compound; symmetry; system; method; remark; result
hexagonal Sc2Al; P63/mmc; randomly distributed Sc vacancies, Sc-site fraction 9%, overall site fraction 5.9/100; LDA on PBEsol geometries; many defects may have changed form on relaxing; electronic density of states at the Fermi energy, N(E_F) 1.1 states/(eV atom)
tetragonal CuAl2; I4/mcm; random substitution of aluminum by zirconium, Al-site fraction 18%, overall site fraction 11.9/100; LDA on PBEsol geometries; many defects may have changed form on relaxing; electronic density of states at the Fermi energy, N(E_F) 0.42 states/(eV atom)
hexagonal WC; P-6m2; random substitution of tungsten by titanium, W-site fraction 6%, overall site fraction 2.9/100; LDA on PBEsol geometries; -; electronic density of states at the Fermi energy, N(E_F) 0.23 states/(eV atom)
Nb3Al; Pm-3n; free-standing 0.92 nm diameter [110] nanowire, 28 atoms per repeat, as Al7Nb21; PBEsol + non-self-consistent spin-orbit coupling on rescaled r²SCAN geometries; "functionals differ widely on its moments; run without spin, though it may be magnetic"; electronic density of states at the Fermi energy, N(E_F) 0.983 states/(eV atom)
a-Ru65Ti35; -; generated by melt quenching; GGA-PBEsol; "one sample is partly crystalline; a learned potential made the glass"; D(E_F) 0.90 states/(eV atom)
cubic TaC; Fm-3m; unsupported 0.39-nm-thick nanosheet with (111) faces, made, 3-atomic-layer slab with two Ta-terminated surfaces; RPBE on rescaled r²SCAN geometries; -; electronic density of states at the Fermi energy, N(E_F) 0.917 states/(eV atom)
tetragonal TaP; I41md; freestanding NW (wire axis ∥ [100], D = 2.05 nm), 70 atoms/cell, cell formula Ta35P35; r²SCAN; "partly reconstructed from the ideal cut; magnetic here, unlike the bulk, perhaps spuriously; another spin state competes"; electronic density of states at the Fermi energy, N(E_F) 0.344 states/(eV atom)
LuSi; Cmcm; randomly placed Si atoms on Lu sites, 6.2 per 100 lattice sites, or 12% of the Lu sites; r²SCAN on PBEsol geometries; many defects may have changed form on relaxing; electronic density of states at the Fermi energy, N(E_F) 0.42 states/(eV atom)